First-principles data

Q: What does r2SCAN give for O at the coincidence interface of Ru(0001) with Ti(0001) (one solute atom per 1.01 nm², matched at 16:13 surface cells, rotated by 13.9°, Ti strained by 2.2% and 2.2%) (remark: not checked against measurements; an idealized interface, with no sites tried inside the Ti; a lower structure may exist; the conductor would break within itself first)?
A: The free-surface segregation energy from an interstitial site in bulk Ru (negative if bound) (solute on the Ti fracture surface) is -7.33 eV.

Q: What does r2SCAN give for C at the [1-210](20-21) STGB in hcp Ru (tilt axis [1-210], boundary plane (20-21)) (0.72 nm² per solute atom) (remark: not checked against measurements; the host has moments that may be an artifact)?
A: The free-surface segregation energy from an interstitial site in bulk Ru (negative if bound) (solute at its most stable site on either fracture surface) is -2.15 eV.

Q: What does r2SCAN give for hydrogen segregated at the Ru(0001)∥TiN(001) coincidence interface (one impurity atom per 1.01 nm², near-coincidence match of 16:11 surface cells, in-plane rotation 4.3°, misfit accommodated by straining TiN 3.1% and -0.2%) (remark: not checked against measurements; an idealized interface, with no sites tried inside the TiN)?
A: The free-surface segregation energy from an interstitial site in bulk Ru (negative if bound) (solute on the TiN fracture surface) is -0.07 eV.

Q: What does r2SCAN give for B at the coincidence interface of Ru(0001) with Al-terminated α-Al2O3(0001) (one solute atom per 0.76 nm², matched at 3:1 surface cells, rotated by 30°, Al2O3 strained by -1.6% and -1.6%) (remark: not checked against measurements; an idealized interface, with no sites tried inside the Al2O3; the cell's two interfaces act on each other across the thin layer; a lower structure may exist)?
A: The free-surface segregation energy from an interstitial site in bulk Ru (negative if bound) (solute on the Ru fracture surface) is -1.21 eV.

Task: estimate the r²SCAN+rVV10 result for N at the coincidence interface of Ru(0001) with two sheets of graphene (0.82 nm² per solute atom, 13:16 coincidence of surface unit cells, 13.9° in-plane rotation, strain in graphene of -1% and -1%) (remark: not checked against measurements; an idealized interface, with no sites tried inside the graphene; may not be fully relaxed).
Answer: free-surface segregation energy from an interstitial site in bulk Ru (negative if bound) (solute on the Ru fracture surface) -3.13 eV

Task: estimate the r2SCAN result for H at the Ru(0001)/Ta-terminated WC-type TaN(0001) coincidence interface (one impurity atom per 1.01 nm², near-coincidence match of 16:13 surface cells, in-plane rotation 13.9°, misfit accommodated by straining TaN 2.2% and 2.2%) (remark: not checked against measurements; an idealized interface, with no sites tried inside the TaN; the host has moments that may be an artifact; the conductor would break within itself first).
Answer: free-surface segregation energy from an interstitial site in bulk Ru (negative if bound) (solute on the TaN fracture surface) -1.79 eV